Compound, Case, Functional, Remark, Isotropic hf interaction constant a of ⁶⁹Ga [MHz], Axial hyperfine coupling constant b of ⁶⁹Ga (with A∥ = a + 2b) [MHz]
cubic gallium(III) arsenide, "W interstitial (Wᵢ), charge +3, spin 3/2, about Td symmetry, nucleus: Ga with 4 As at 2.43 to 2.51 Å, 4.73 Å from the atom with the most spin, mean of 12 alike", PBEsol on HSE06 geometries, the isotropic part lacks core polarization, 4.77, 0.49